Computed values

crystal; theory; remark; adatom adsorption energy E_ads (gas-phase atom as zero, negative if bound) [eV]
isolated Ru adatom on Cu(111) with 25% Si in the top layer; DFT-PBEsol; "the same calculation in r2SCAN+rVV10 missed its lab check on metal adatoms; functionals disagree on its spin; the added element's arrangement is assumed"; -5.037
Ta monomer on W(110); r2SCAN+rVV10; this method missed its lab check on metal adatoms; -7.470